Computed values

| Formula | Symmetry | Case | Method | Average bond length from Se to its 3 closest atoms [Å] |
|---|---|---|---|---|
| PdPtSe₄ | No. 10 | - | PBEsol | 2.516 |
| ZrSnSe2S2 | Cmmm | 3 + 3 superlattice | PBEsol | 2.660 |
| PdPtTe₂Se₂ | No. 6 | - | PBE+D3(BJ) | 2.588 |